## WNbCN(11-20) surface (P3m1, No. 156), 8.7 Å film
r²SCAN+SOC results
remark: doubtful: it includes the strain energy of another functional's geometry
surface energy: 3.47 J/m²

## LaSi2NbO8(1 0 0) surface (I-4m2, No. 119), 6.9 Å film
MACE-MPA-0 (machine-learned potential) results
surface energy: 0.41 J/m²

## Al3In2As5(1 0 0) surface (I-4m2, No. 119), 6.2 Å film
SevenNet-l3i5 (machine-learned potential) results
surface energy: 0.56 J/m²

## hcp Ni(10-10) surface, 8.6 Å film
PBE results
surface energy: 1.95 J/m²
expt.: Ni (Fm-3m): mean surface energy 1.73 J/m²

## BiInBa2(0 1 0) surface (Amm2, No. 38), 5.3 Å film
PW91 results
remark: doubtful: it includes the strain energy of another functional's geometry
surface energy: 0.57 J/m²

## Fe(0 0 1) surface (Fm-3m, No. 225), 5.1 Å film
r2SCAN results
remark: doubtful: it includes the strain energy of another functional's geometry
surface energy: 3.83 J/m²
expt.: Fe (phase not stated): mean surface energy 1.95 J/m² (crystal-vapour)

## rock-salt ZnO(1 1 0) surface, 6.0 Å film
PBEsol+D3(BJ) results
surface energy: 2.37 J/m²

## Al3NiRu2(0 1 0) surface (Cmmm, No. 65), 12.3 Å film
MACE-MPA-0 (machine-learned potential) results
surface energy: 2.13 J/m²

## NiFe3B2(1 1 0) surface (Fmm2, No. 42), 3.6 Å film
PBEsol results
surface energy: 2.83 J/m²

## WCoSi (Pnma), (100) surface, 9.0 Å film
PW91 results
remark: doubtful: it includes the strain energy of another functional's geometry
surface energy: 3.09 J/m²

## FeCuSe2(11-20) surface (P3m1, No. 156), 5.9 Å film
PBEsol results
remark: doubtful: it includes the strain energy of another functional's geometry
surface energy: 0.19 J/m²

## α-LiSiNO(1 0 0) surface, 10.5 Å film
PBE results
surface energy: 1.52 J/m²

## La2Au2SnAs (P-6m2), (11-20) surface, 7.0 Å film
PBEsol results
remark: doubtful: it includes the strain energy of another functional's geometry
surface energy: 1.12 J/m²

## full-Heusler Ni2MnSb(1 1 0) surface, 4.2 Å film
LDA results
surface energy: 1.38 J/m²

## L11 CuNi(11-20) surface, 3.7 Å film
MEAM (force field) results
surface energy: 1.63 J/m²

## HfMoN2 (P-6m2), (11-20) surface, 7.5 Å film
PET-OMat-S (machine-learned potential) results
surface energy: 1.06 J/m²